Simulation summary

We ran a dielectric-dependent hybrid + spin-orbit coupling on the NaTaO3/La0.5Bi0.5AlO3 heterojunction grown on Sr0.5Pb0.5GeO3(001) (remark: this method failed a lab check: barrier for electrons) and found that its conduction band offset (La0.5Bi0.5AlO3 relative to NaTaO3) is 0.319 eV.
When the AlAsSb (Sb content 18.75%)/AlGaP (Al content 93.75%) heterojunction grown on GaAs(001) is calculated with HSE06 + spin-orbit coupling, the conduction band offset (Al0.9375Ga0.0625P relative to AlAs0.8125Sb0.1875) is -0.385 eV, the valence band offset (AlAs0.8125Sb0.1875 relative to Al0.9375Ga0.0625P) is 0.720 eV, the theoretical energy gap of AlAs0.8125Sb0.1875 is 1.54 eV and the theoretical energy gap of Al0.9375Ga0.0625P is 1.87 eV.
When the Si0.125Ge0.84375Sn0.03125/SiGe (Ge content 40.625%) heterojunction grown on Si(001) is calculated with HSE06 + spin-orbit coupling, the conduction band offset (Si0.59375Ge0.40625 relative to Si0.125Ge0.84375Sn0.03125) is -0.169 eV, the valence band offset (Si0.125Ge0.84375Sn0.03125 relative to Si0.59375Ge0.40625) is 0.565 eV, the theoretical energy gap of Si0.125Ge0.84375Sn0.03125 is 0.435 eV and the theoretical energy gap of Si0.59375Ge0.40625 is 0.831 eV.
We ran HSE06 + spin-orbit coupling on the GaSb/In0.1875Ga0.8125As0.1875Sb0.8125 heterojunction grown on GaSb(001) and found that its conduction band offset (In0.1875Ga0.8125As0.1875Sb0.8125 relative to GaSb) is -0.296 eV, its valence band offset (GaSb relative to In0.1875Ga0.8125As0.1875Sb0.8125) is 0.0507 eV, its theoretical energy gap of GaSb is 0.589 eV and its theoretical energy gap of In0.1875Ga0.8125As0.1875Sb0.8125 is 0.344 eV.
When Al0.4375Ga0.5625N/AlN on Al0.4375Ga0.5625N(0001) is calculated with HSE06 + spin-orbit coupling, the conduction band offset (AlN relative to Al0.4375Ga0.5625N) is 0.866 eV, the theoretical energy gap of Al0.4375Ga0.5625N is 4.18 eV and the theoretical energy gap of AlN is 5.32 eV.
When the AlPSb (Sb content 25%)/Al0.4375Ga0.5625As0.5P0.5 heterojunction grown on GaAs(001) is calculated with HSE06 + spin-orbit coupling, the conduction band offset (Al0.4375Ga0.5625As0.5P0.5 relative to AlP0.75Sb0.25) is 0.302 eV, the valence band offset (AlP0.75Sb0.25 relative to Al0.4375Ga0.5625As0.5P0.5) is 0.0570 eV, the theoretical energy gap of AlP0.75Sb0.25 is 1.50 eV and the theoretical energy gap of Al0.4375Ga0.5625As0.5P0.5 is 1.86 eV.
We ran HSE06 + spin-orbit coupling on In0.125Ga0.875As/Al0.25Ga0.75As0.75Sb0.25 on GaAs(001) and found that its conduction band offset (Al0.25Ga0.75As0.75Sb0.25 relative to In0.125Ga0.875As) is 0.393 eV, its valence band offset (In0.125Ga0.875As relative to Al0.25Ga0.75As0.75Sb0.25) is -0.216 eV, its theoretical energy gap of In0.125Ga0.875As is 1.09 eV and its theoretical energy gap of Al0.25Ga0.75As0.75Sb0.25 is 1.27 eV.
When the InAs/Al0.5Ga0.5As0.3125Sb0.6875 heterojunction grown on GaSb(110) is calculated with HSE06 + spin-orbit coupling, the conduction band offset (Al0.5Ga0.5As0.3125Sb0.6875 relative to InAs) is 0.999 eV, the valence band offset (InAs relative to Al0.5Ga0.5As0.3125Sb0.6875) is -0.326 eV, the theoretical energy gap of InAs is 0.253 eV and the theoretical energy gap of Al0.5Ga0.5As0.3125Sb0.6875 is 0.927 eV.
When GaAs/GaAs0.625P0.375 on GaAs(001) is calculated with HSE06 + spin-orbit coupling, the conduction band offset (GaAs0.625P0.375 relative to GaAs) is 0.196 eV, the valence band offset (GaAs relative to GaAs0.625P0.375) is 0.105 eV, the theoretical energy gap of GaAs is 1.30 eV and the theoretical energy gap of GaAs0.625P0.375 is 1.61 eV.
When In0.125Al0.875As0.125P0.0625Sb0.8125/In0.3125Al0.3125Ga0.375As0.5Sb0.5 on InAs(001) is calculated with HSE06 + spin-orbit coupling, the conduction band offset (In0.3125Al0.3125Ga0.375As0.5Sb0.5 relative to In0.125Al0.875As0.125P0.0625Sb0.8125) is -0.570 eV, the valence band offset (In0.125Al0.875As0.125P0.0625Sb0.8125 relative to In0.3125Al0.3125Ga0.375As0.5Sb0.5) is -0.111 eV, the theoretical energy gap of In0.125Al0.875As0.125P0.0625Sb0.8125 is 1.46 eV and the theoretical energy gap of In0.3125Al0.3125Ga0.375As0.5Sb0.5 is 0.775 eV.
We ran HSE06 + spin-orbit coupling on the HgCdSe (Hg content 31.25%)/ZnTe heterojunction grown on CdSe0.75Te0.25(110) and found that its conduction band offset (ZnTe relative to Hg0.3125Cd0.6875Se) is 1.54 eV, its valence band offset (Hg0.3125Cd0.6875Se relative to ZnTe) is -0.533 eV, its theoretical energy gap of Hg0.3125Cd0.6875Se is 0.724 eV and its theoretical energy gap of ZnTe is 1.73 eV.
We ran HSE06 + spin-orbit coupling on the Al0.1875Ga0.8125As0.8125Sb0.1875/Al0.25Ga0.75As0.9375Sb0.0625 heterojunction grown on GaAs(001) and found that its conduction band offset (Al0.25Ga0.75As0.9375Sb0.0625 relative to Al0.1875Ga0.8125As0.8125Sb0.1875) is -0.000413 eV, its valence band offset (Al0.1875Ga0.8125As0.8125Sb0.1875 relative to Al0.25Ga0.75As0.9375Sb0.0625) is 0.221 eV, its theoretical energy gap of Al0.1875Ga0.8125As0.8125Sb0.1875 is 1.27 eV and its theoretical energy gap of Al0.25Ga0.75As0.9375Sb0.0625 is 1.49 eV.